{"compound": "Mg_Hf near the a-HfO2/a-SiO2 interface", "system": "0.2 Å into the amorphous SiO2 from interface 2, at a site bonded to 7 O", "method": "HSE06", "remark": "one site in one model; shallow levels aren't counted; includes a wider rearrangement of the stack", "stable charge with the Fermi level at the VBM of amorphous HfO2 [e]": 0.00, "stable charge with the Fermi level at the CBM of amorphous HfO2 [e]": -2}
{"compound": "near-interfacial H_i defect in an a-HfO2/a-Al2O3 stack", "system": "1.0 Å into the amorphous Al2O3 from interface 1, bonded to 1 O at charge +1, bonded to 1 Al + 1 Hf at charge -1", "method": "r2SCAN", "remark": "one site in one model; shallow levels aren't counted", "stable charge with the Fermi level at the VBM of amorphous HfO2 [e]": 1, "stable charge with the Fermi level at the CBM of amorphous HfO2 [e]": -1}